DFT results

GeSi11 in P31m, no. 157 | GFN1-xTB (tight binding) (remark: without LO-TO splitting) | top optical phonon: 442 cm⁻¹
LiHg2AlSe4 in I-4, no. 82 | SevenNet-l3i5 (machine-learned potential) (remark: without LO-TO splitting) | top optical phonon: 340 cm⁻¹
Zr3NbAl2C2 in P3m1, no. 156 | PET-OMat-S (machine-learned potential) (remark: without LO-TO splitting) | top optical phonon: 600 cm⁻¹
InAl4N4As in I-4, no. 82 | DFT (PBEsol) (remark: without LO-TO splitting) | top optical phonon: 661 cm⁻¹
Nb4Ga3 in P6/mmm, no. 191 | DFT (PBEsol) (remark: without LO-TO splitting) | top optical phonon: 302 cm⁻¹
NaCoRhF6 in P312, no. 149 | PET-OMat-S (machine-learned potential) (remark: without LO-TO splitting) | top optical phonon: 495 cm⁻¹
Cs3RbOCl2 in Immm | MACE-MPA-0 (machine-learned potential) (remark: without LO-TO splitting) | top optical phonon: 204 cm⁻¹
CoAg3Al3 in R3m, no. 160 | PET-OMat-S (machine-learned potential) (remark: without LO-TO splitting) | top optical phonon: 318 cm⁻¹
Mn2Co4GeSb in P4/mmm, no. 123 | PET-OMat-S (machine-learned potential) (remark: without LO-TO splitting) | top optical phonon: 278 cm⁻¹
Co4PtRh3 in R3m, no. 160 | MACE-MPA-0 (machine-learned potential) (remark: without LO-TO splitting) | top optical phonon: 253 cm⁻¹
Hg4SSe3 in Pmm2, no. 25 | PET-OMat-S+D3(BJ) (machine-learned potential) (remark: without LO-TO splitting) | top optical phonon: 238 cm⁻¹
La3AuN3 in P4/mmm, no. 123 | hybrid DFT (HSE06) (remark: without LO-TO splitting) | top optical phonon: 603 cm⁻¹
MgScZr in I4mm, no. 107 | DFT (PBEsol) (remark: without LO-TO splitting) | top optical phonon: 236 cm⁻¹
TaRu2 in P6422, no. 181 | PET-MAD-S 1.6 (machine-learned potential) (remark: without LO-TO splitting) | top optical phonon: 240 cm⁻¹
TaF3Br in C2/m | SevenNet-0+D3(BJ) (machine-learned potential) (remark: doubtful: it relaxed to a cell whose proportions differ from the given one's by over 8%; without LO-TO splitting) | top optical phonon: 623 cm⁻¹
C5H8N4O4 in Cc, no. 9, at 4 GPa | r2SCAN+D3(BJ) (remark: without LO-TO splitting) | top optical phonon: 3562 cm⁻¹
ScTiHfN in P-3m1 | DFT (PBEsol) (remark: without LO-TO splitting) | top optical phonon: 543 cm⁻¹
MnPtAu2 in P4/mmm, no. 123 | DFT (LDA) (remark: not the ground state; without LO-TO splitting) | top optical phonon: 194 cm⁻¹
In2CF2 in P-3m1, no. 164 | DFT (r2SCAN) (remark: without LO-TO splitting) | top optical phonon: 467 cm⁻¹
ZnCdSb8 in P-1, no. 2 | PET-MAD-S 1.6 (machine-learned potential) (remark: without LO-TO splitting) | top optical phonon: 186 cm⁻¹
Ga5AgSeS7 in R3m, no. 160 | PET-OMat-S (machine-learned potential) (remark: without LO-TO splitting) | top optical phonon: 389 cm⁻¹
Ni2AuAl5 in P2, no. 3 | SevenNet-l3i5 (machine-learned potential) (remark: without LO-TO splitting) | top optical phonon: 389 cm⁻¹
Rb2Se5 in C2/m, no. 12 | DFT (PBEsol) (remark: without LO-TO splitting) | top optical phonon: 247 cm⁻¹
SrCa2Sn4 in Immm, no. 71 | MACE-MPA-0 (machine-learned potential) (remark: without LO-TO splitting) | top optical phonon: 159 cm⁻¹